Calculated properties

Compound, Theory, Remark, Result
the gas-phase reaction In(OMe)3 + H2S → In(OMe)2(SH) + MeOH, ωB97M(2)//PBE0-D3(BJ), not checked against measurements, ΔH_298K for the reaction -67.7 kJ mol⁻¹
Ru adatom on Ru(0001) at a B step with a triangular microfacet and Cu at every third edge site, transition-state theory on r²SCAN+rVV10 with PBEsol's prefactor, this method missed its lab check on barriers; the program warned about an electronic state; functionals disagree on its spin; the slab's magnetism may be an artefact; the added element's arrangement is assumed, "intralayer hop rate per path on the terrace, 25 °C 220 s⁻¹; intralayer hop rate per path on the terrace, 100 °C 25000 s⁻¹; intralayer hop rate per path on the terrace, 250 °C 5.3e+06 s⁻¹; intralayer hop rate per path on the terrace, 400 °C 1e+08 s⁻¹"